Simulation summary

Y3CuSiS7 in P63, (10-10) surface by r2SCAN meta-GGA → E_vac − E_VBM 5.8 eV
O1 Sb2 Se2 in C2/m, monoclinic, (100) surface by r2SCAN+rVV10 → E_vac − E_VBM 5.3 eV
Bi5 K1 S8 in C2/m, monoclinic, (201̄) surface by r2SCAN meta-GGA → E_vac − E_VBM 4.8 eV
Hg1 Rb2 Se4 Sn1 in I4̄2m, tetragonal, (110) surface by r2SCAN meta-GGA → E_vac − E_VBM 3.6 eV
Ag2 S2 Sn1 Te1 in Cmc2₁, orthorhombic, (100) surface by r2SCAN+rVV10 → E_vac − E_VBM 5.5 eV
Ba1 Cd1 S2 in Pnma, orthorhombic, (101) surface by r2SCAN meta-GGA → E_vac − E_VBM 4.9 eV
Al5 B1 O9 in Cmc2₁, orthorhombic, (010) surface by r2SCAN meta-GGA → E_vac − E_VBM 7.5 eV
O3 Rh1 Tb1 in Pnma, orthorhombic, (121) surface by r2SCAN+U (remark: 4f levels left out) → E_vac − E_VBM 5.1 eV
Ca2H3Cl in P-3m1, (10-11) surface by r2SCAN meta-GGA → E_vac − E_VBM 4.0 eV
CsLi2(OH)3 in P21/m, (001) surface by r2SCAN meta-GGA → E_vac − E_VBM 4.8 eV
half-Heusler ScNiBi, (110) surface, spin polarisation off by r2SCAN meta-GGA → E_vac − E_VBM 3.8 eV
Ba3 Sn2 in P4₃2₁2, tetragonal, (102) surface by r2SCAN meta-GGA → E_vac − E_VBM 2.1 eV
CaPbTe2 in R-3m, (10-14) surface by r2SCAN+rVV10 → E_vac − E_VBM 4.7 eV
ZrV2O7 in Pa-3, (100) surface by r2SCAN meta-GGA → E_vac − E_VBM 8.8 eV
As3 Mg4 Na1 in R3̄m, rhombohedral, (0001) surface by r2SCAN meta-GGA → E_vac − E_VBM 3.2 eV
Ca2 Co1 Ir1 O6 in P2₁/c, monoclinic, (010) surface by r2SCAN meta-GGA → E_vac − E_VBM 5.3 eV